1. CrRh2Ni9 in #123: MACE-MPA-0 (machine-learned potential) lowest optical phonon at the zone centre (negative if imaginary) 98.49 cm⁻¹
2. rhombohedral BaTiO3 in R3m: r2SCAN lowest optical phonon at the zone centre (negative if imaginary) 170.4 cm⁻¹, mean electronic relative permittivity 5.252, long-wavelength refractive index (mean over directions) 2.292, birefringence (extraordinary less ordinary index) -0.109 [observed: BaTiO3 (P4mm): electronic permittivity = 5.8 (square of refractive index), size of the birefringence = 0.097 (single crystal, at 450 nm); BaTiO3 (perovskite): refractive index = 2.4 (single crystal, n0)]
3. Sc4BiS3 in #139: MACE-MPA-0 (machine-learned potential) lowest optical phonon at the zone centre (negative if imaginary) 41.92 cm⁻¹